Calculated properties

Q: What does Meep, on r2SCAN give for LiTi2O4 spinel?
A: The contrast of the reticle's dense line/space pattern is 99.9 % and the mask ΔBF between two pitches is 15.0 nm.